1. amorphous WO3 with 4.1 OH per nm² (a model of tungsten's native oxide), carrying the product of O-H* + Ru(acac)2(CO)2 → O-Ru(acac)(CO)2* + Hacac, reaction Ru(acac)(CO)2* + H2 → RuH(CO)2* + Hacac, 1.46 nm² slab cell, gas phase at 10 Pa: transition-state theory on HSE06-D3(BJ)//r2SCAN+rVV10 (remark: not checked against measurements; one patch of a glass that a learned potential made; the precursor's own reaction is doubtful) log10 of the rate constant of desorption of the gaseous product in s⁻¹ (250 °C) 12.9
2. clean (0001) facet of Ru, reaction HfCp(NMe2)3 → Hf(C5H5)(NMe2)2* + NMe2* (HfCp(NMe2)3 = (cyclopentadienyl)tris(dimethylamido)hafnium) at a full inhibitor layer of octylphosphonic acid (bound by OctPO3H2 → PC8H18O3* + ½ H2; 5.7 per nm²), 1.57 nm² supercell: rev-vdW-DF2//r2SCAN+rVV10 (remark: not checked against measurements; a surface atom is drawn up, over an unknown barrier; from a constrained structure, not a true saddle) transition-state energy (relative to the separated reactants) 10.02 eV, activation barrier (from the adsorbed state) 10.46 eV, shift of the transition-state energy by the inhibitor (inhibited less uninhibited surface, each at its best site) 11.80 eV
3. clean (100)-oriented TiN surface, reaction GaMe3 → GaMe2* + Me* (GaMe3 = trimethylgallium) at a full inhibitor layer of aniline (bound by aniline → C6H6N* + ½ H2; 4.5 per nm²), less one molecule per cell,, 1.78 nm² slab cell, gas phase at 10 Pa: transition-state theory on optB88-vdW//r2SCAN+rVV10 (remark: not checked against measurements; from a constrained structure, not a true saddle; the product can fall back, so it assumes a further step that takes 1 s; with estimated vibrations) log10 of the net rate per site in s⁻¹, ignoring competing reactions (150 °C) -10.8, log10 of the net rate per site in s⁻¹, ignoring competing reactions (250 °C) -11.6, log10 of the net rate per site in s⁻¹, ignoring competing reactions (350 °C) -12.2
4. amorphous SiO2 with 4.1 OH/nm², reaction O-[C4H12NSi]* + Mo(NMe2)4 → O-Mo(NMe2)3* + [C4H12NSi]NMe2 (Mo(NMe2)4 = tetrakis(dimethylamido)molybdenum) at a full inhibitor layer of bis(dimethylamino)dimethylsilane (bound by SiMe2(NMe2)2 + H* → SiC4H12N* + C2H7N; 2.1 per nm²), 1.45 nm² slab cell, gas phase at 10 Pa: transition-state theory on optB88-vdW//r2SCAN+rVV10 (remark: not checked against measurements; from a constrained structure, not a true saddle; its electronic state is in doubt; one patch of a glass that a learned potential made; the slab has a lower form; with estimated vibrations) log10 of the net rate per site in s⁻¹, ignoring competing reactions (150 °C) -30.1, log10 of the net rate per site in s⁻¹, ignoring competing reactions (250 °C) -25.3, log10 of the net rate per site in s⁻¹, ignoring competing reactions (350 °C) -22.0
5. clean (111) facet of Ir, MoO2Cl2 adsorbed on a full inhibitor layer of aniline (bound by aniline → aniline*; 1.3 per nm²), less one molecule per cell,, 1.59 nm² supercell: transition-state theory on rev-vdW-DF2//r2SCAN+rVV10 (remark: not checked against measurements; a better pose may have been missed; with estimated vibrations) Arrhenius activation energy of molecular desorption (400 °C) 2.02 eV, log10 of the rate constant of molecular desorption in s⁻¹ (250 °C) -1.6, log10 of the rate constant of molecular desorption in s⁻¹ (400 °C) 2.8, log10 of the rate constant of molecular desorption in s⁻¹ (550 °C) 5.5
6. hydroxylated (0001) surface of wurtzite ZnO with 5.6 bridging OH groups per nm², reaction HfCl4 → HfCl3* + Cl* at a full inhibitor layer of (dimethylamino)trimethylsilane (bound by SiMe3(NMe2) + H* → SiC3H9* + C2H7N; 2.8 per nm²), less one molecule per cell,, 1.44 nm² supercell: r2SCAN+rVV10 (remark: the polar slab has an unscreened field) reacting Hf-O distance at the transition state 2.03 Å, reacting Cl-Zn distance at the transition state 2.40 Å, reacting Hf-Cl distance at the transition state 3.36 Å, reacting O-Zn distance at the transition state 3.12 Å
7. OH-terminated monoclinic HfO2(-111) (2.3 terminal and 2.3 bridging OH nm⁻²), HfCl4 adsorbed on a full inhibitor layer of (dimethylamino)trimethylsilane (bound by SiMe3(NMe2) + H* → SiC3H9* + C2H7N; 3.1 per nm²), 1.31 nm² supercell: transition-state theory on optB88-vdW//r2SCAN+rVV10 (remark: not checked against measurements; with estimated vibrations) log10 of the rate constant of molecular desorption in s⁻¹ (150 °C) 12.6
8. wurtzite-structure (B4) CoO(0001) with 5.7 bridging OH per nm², standing in for the native oxide of cobalt, reaction RuCpEt(CO)2 → Ru(C5H5)(CO)2* + Et* (RuCpEt(CO)2 = dicarbonyl(cyclopentadienyl)(ethyl)ruthenium), 1.40 nm² supercell: r2SCAN+rVV10 length of the new Ru-O bond in the product 2.11 Å, length of the new C-Co bond in the product 1.99 Å